DFT results

Within r²SCAN+U, MnNiF<sub>6</sub> (space group R-3) is found to have a shear modulus of 40 GPa and an E-modulus of 89 GPa.